Crystal; Space group; System; Functional; Remark; Result
Li2MgSnSe4; I-4; -; GGA-PBEsol; -; "lowest optical phonon at the zone centre (negative if imaginary) 60.35 cm⁻¹; mean electronic relative permittivity 5.541; long-wavelength refractive index (mean over directions) 2.354; birefringence (extraordinary less ordinary index) 0.084"
cubic LiTaIrAl; F-43m; ε_biax = +1.5% in the (001) plane; GGA-PBEsol; -; "energy relative to the unstrained cell 5.268 meV/atom; mean in-plane stress, positive in tension 4.019 GPa"
cubic ScAuGe; F-43m; +0.8% axial strain in the [111] direction; evGW0@r²SCAN; -; computed smallest direct gap 0.942 eV
wurtzite CdSe; P6_3mc; ε_biax = +2% in the (10-10) plane; HSE06; -; lowest optical phonon at the zone centre (negative if imaginary) 38.37 cm⁻¹
monoclinic Ca2ZnNi2; C2/m; -; PBEsol+SOC; -; density of states within about 0.4 eV of the Fermi level 0.565 states/eV per atom
monoclinic ordered Ta0.5Nb0.5As2; Cm; +1.5% axial strain in the [001] direction; r²SCAN; without LO-TO splitting; highest zone-center phonon 279 cm⁻¹
KGaSnS4; I-4; -; GGA-PBEsol; -; formation energy -0.75 eV per atom
rhombohedral ordered In0.4Al0.6As0.2Sb0.8; R3m; -; LDA; -; computed band gap 0.00 eV